Computed values

Crystal	Case	Method	Remark	¹¹B quadrupolar coupling constant C<sub>Q</sub> [MHz]
hexagonal BN	vacancy–boron complex (V<sub>N</sub>–B<sub>N</sub>), at the measured lattice, charge 0, spin 1/2, about Cs symmetry, nucleus: B with 1 N at 1.49 Å and 1 B at 1.63 Å, 1.63 Å from the atom with the most spin	DD-PBE0 on HSE06 geometries	the sign means little, as η is near 1	3.51